* bare rutile TiO2(110), ordered monolayer of the sulfonic acid C6H6O3S (R-SO3H → RSO3* + H*, R = phenyl, H* on a surface anion), 2.61 molecules per nm², 1 per cell: rev-vdW-DF2 (remark: sensitive to the slab's thickness) avg. no. of bonds to substrate 2 per molecule, bond length ⟨r(O_mol–Ti_surf)⟩ 2.10 Å
* 4H-SiC(0001), with one OH on each top Si atom, ordered monolayer of the aminosilane C10H17NSi (O-H* + R-SiMe2(NMe2) → O-SiMe2R* + HNMe2, R = phenyl), 2.44 molecules per nm², 1 per cell: rev-vdW-DF2 (remark: on the hexagonally stacked one of this polytype's two terraces) avg. no. of bonds to substrate 1 per molecule, Si(molecule)–O(surface) bond length 1.69 Å
* Ag(111) (clean surface), ordered monolayer of the carboxylic acid C3H6O2 (R-COOH → RCOO* + ½ H2, R = ethyl), 5.56 molecules per nm², 2 per cell: rev-vdW-DF2 avg. no. of bonds to substrate 2.5 per molecule, bond length ⟨r(O_mol–Ag_surf)⟩ 2.30 Å
* hydroxylated (0001) surface of α-Al₂O₃ with a bridging OH coverage of 15.3 per nm², ordered monolayer of the silanetriol C6H3F5O3Si (O-H* + R-Si(OH)3 → O-Si(OH)2R* + H2O, R = pentafluorophenyl), 3.41 molecules per nm², 2 per cell: rev-vdW-DF2 (remark: the silanes aren't cross-linked) avg. no. of bonds to substrate 1 per molecule, bond length ⟨r(Si_mol–O_surf)⟩ 1.63 Å
* bare Pt(111), ordered monolayer of the carboxylic acid C8H8O2 (R-COOH → RCOO* + ½ H2, R = benzyl), 5 molecules per nm², 2 per cell: rev-vdW-DF2 avg. no. of bonds to substrate 2 per molecule, bond length ⟨r(O_mol–Pt_surf)⟩ 2.12 Å
* bare Re(0001), ordered monolayer of the phosphonic acid C6H7O3P (R-PO(OH)2 → RPO3H* + ½ H2, R = phenyl), 3.81 molecules per nm², 2 per cell: rev-vdW-DF2 avg. no. of bonds to substrate 3 per molecule, bond length ⟨r(O_mol–Re_surf)⟩ 2.29 Å